First-principles data

At the r2SCAN+D4 level, C6H4ClNO (P21) (at a pressure of 1.5 GPa) shows an atomic volume of 10 A^3/atom.

According to PET-MAD-S 1.6 (machine-learned potential), GeSnO4 (C2) (at 2.5 GPa) has an atomic volume of 15 A^3/atom.

According to DFT-PBEsol, InBN2 (P3m1) has an atomic volume of 10 A^3/atom.

At the hybrid DFT (HSE06) level, TiRuAl2 (F-43m) (+1.5% biaxial strain parallel to (111)) shows a theoretical minimum direct band gap of 0.819 eV, a hole effective mass mh* harmonically averaged over directions of 0.517 m0, a total energy per atom referenced to zero strain of 6.947 meV atom⁻¹ and a mean in-plane normal stress in the tension-positive convention of 5.588 GPa.